Simulation summary

1. hexagonal CuCoSr2P2 (P-6m2): PBEsol bulk elastic modulus 83 GPa